Simulation summary

InSi5 (P4/mmm, no. 123), constrained to the InAl5 lattice | r²SCAN | D(E) averaged from about 0.2 eV below to about 0.2 eV above EF: 0.431 states/eV per atom | direction-averaged Drude plasma frequency: 11.31 eV | unscreened plasma energy in the basal plane: 12.83 eV | Drude ħω_p (c-axis component): 7.391 eV | mean ρ0 × λ over crystal directions: 5.786 10⁻¹⁶ Ω m² | ρλ perpendicular to the c-axis: 4.658 10⁻¹⁶ Ω m²
Pd2CuAl3 (P-3m1, no. 164) | r²SCAN | a: 4.271 Å | c lattice constant: 5.242 Å | D_calc: 7.167 g/cm^3 | average distance from each atom to its closest neighbor: 2.597 Å
Ta4GaSiN2 (P-6m2, no. 187) | GGA-PBEsol (remark: without LO-TO splitting) | top zone-centre optical mode: 599 cm-1
TaNbCrRu (P4mm, no. 99) | MACE-MPA-0 (machine-learned potential) | lowest zone-center optical phonon frequency (negative if imaginary): 111.7 cm-1
BaBi2O4 (R-3m, no. 166) | SevenNet-0+D3(BJ) (machine-learned potential) | bulk modulus B0: 47 GPa
CsKH2S2 (Pm), +2% biaxial strain in the (100) plane, other dimensions held | HSE | theoretical band gap Eg: 3.96 eV
AlB2As3 (I-4m2, no. 119) | GGA-PBEsol | lowest zone-center optical phonon frequency (negative if imaginary): 98.09 cm-1 | mean phonon thermal conductivity κph at a temperature of 300 K: 81.16 W m-1 K-1 | κ_lat ⊥ c at 300 K: 94.29 W m-1 K-1 | orientation-averaged phonon thermal conductivity at 300 K for isotopically pure material: 82.64 W m-1 K-1
Y2LiSn (P4/mmm) | r²SCAN (remark: without LO-TO splitting) | top zone-centre optical mode: 342 cm-1
PbGe12Si3 (P3m1) | BEEF-vdW | formation enthalpy: 0.10 eV/atom
Si3GeS4Se4 (Imm2, no. 44) | rev-vdW-DF2 (remark: doubtful: it includes the strain energy of another functional's geometry) | formation enthalpy: -0.48 eV/atom
TiWPtAl3 (Amm2, no. 38) | PET-OMat-S (machine-learned potential) (remark: without LO-TO splitting) | top zone-centre optical mode: 364 cm-1
YLiS2 (P2/m, no. 10) | GGA-PBEsol | formation enthalpy: -1.88 eV/atom
AlB3AsSb3 (Pmm2, no. 25) | HISS+SOC | theoretical band gap Eg: 1.26 eV
MgPdCuSi (F-43m, no. 216) | MACE-MPA-0 (machine-learned potential) | bulk modulus B0: 112 GPa
InGaAsSb (P4mm, no. 99), +0.75% (001) biaxial strain | r²SCAN | a: 3.890 Å | c lattice constant: 6.938 Å | D_calc: 6.028 g/cm^3 | average distance from each atom to its closest neighbor: 2.657 Å | shortest Ga nearest-neighbour distance: 2.716 Å | maximum first-shell bond length around gallium: 2.793 Å
CsZn4BiAs2 (P4/mmm, no. 123), -1% uniaxial strain parallel to [001] | r²SCAN | cell volume per atom: 25.2 Å³ per atom